Computed values

hexagonal Sr₂LaIn₄B₄N₄ [P6̄m2] was studied in r²SCAN, where its mass density equals 4.84 g/cm3, its E_coh equals 5.00 eV atom⁻¹ and its N(E_F) equals 0.325 per eV per atom.